Calculated properties

Calculations on a freestanding sheet of IrSnS₄ (space group C2/m, no. 12) (1 layer thick) with rVV10 yield a ΔH_f of -0.34 eV atom⁻¹.
With SCAN, we obtain for Cu₄Sn (space group P4/nbm, no. 125) (remark: doubtful: it includes the strain energy of another functional's geometry) a ΔH_f of 0.14 eV atom⁻¹.
Calculations on Na2LiSc6Nb3N12 (space group Fmm2) with MACE-MPA-0 (machine-learned potential) yield a ΔH_f of -1.37 eV atom⁻¹.
Calculations on MgY8S4 (space group I4/m) with SOGGA (remark: doubtful: it includes the strain energy of another functional's geometry) yield a ΔH_f of -1.29 eV atom⁻¹.
Calculations on NbRuAl₂ (space group P4/mmm, no. 123) with LDA yield a ΔH_f of -0.47 eV atom⁻¹.
With r²SCAN, we obtain for IrAsTe (space group P2₁/c, no. 14) a ΔH_f of -0.50 eV atom⁻¹.
Calculations on Co₄W₂SiGe₃ (space group Amm2, no. 38) with r²SCAN yield a ΔH_f of 0.28 eV atom⁻¹.
Calculations on Ru₅Ir₆Co (space group Immm, no. 71) with GGA-PBEsol yield a ΔH_f of -0.01 eV atom⁻¹.
Calculations on ScMoO₂ (space group R3̄m, no. 166) with vdW-DF-cx (remark: doubtful: it includes the strain energy of another functional's geometry) yield a ΔH_f of -2.32 eV atom⁻¹.
With r²SCAN, we obtain for Cd₂HgSSeTe (space group C2, no. 5) a ΔH_f of -0.52 eV atom⁻¹.
With PBEsol+D3(BJ), we obtain for HgZn₃S₃Se (space group P3m1, no. 156) (remark: doubtful: it includes the strain energy of another functional's geometry) a ΔH_f of -0.61 eV atom⁻¹.
With PET-OMat-S (machine-learned potential), we obtain for Ca₄FeMnNiC₅ (space group Cm, no. 8) a ΔH_f of -0.10 eV atom⁻¹.